Calculated properties

With r²SCAN, we obtain for PtZnGe (space group F-43m) a calculated band gap of 0.00 eV. With r²SCAN, we obtain for Lu2NbMoC4 (space group R-3m) a calculated band gap of 0.00 eV. With HSE, we obtain for calcite-type GaBO3 (space group R-3c) a calculated band gap of 6.26 eV. With r²SCAN, we obtain for Ag4PbSI4 (space group P3m1) a calculated band gap of 1.30 eV. With r²SCAN, we obtain for CaAuGe (space group P6_3/mmc) a calculated band gap of 0.00 eV. With r²SCAN, we obtain for LiBi(CO3)2 (space group Pmc2_1) a calculated band gap of 4.49 eV. With r²SCAN, we obtain for CaPaP2 (space group Fd-3m) a calculated band gap of 0.00 eV. With DD-r2SCANH with spin-orbit coupling, we obtain for CsCuMoSe4 (space group I-4) a calculated band gap of 1.95 eV. With r²SCAN, we obtain for Na2BeSi2O6 (space group I-42m) a calculated band gap of 4.22 eV. With r²SCAN, we obtain for LiPdF2 (space group P6_3/mmc) a calculated band gap of 0.00 eV. With DD-r2SCANH with spin-orbit coupling, we obtain for NaSr2SbS4 (space group Cm) a calculated band gap of 2.49 eV. Calculations on Sn7S8 (space group Fm-3m) with HSE yield a calculated band gap of 0.00 eV.